Simulation summary

cubic dititanium carbide (#227) / r²SCAN / formation energy per atom -0.75 eV/atom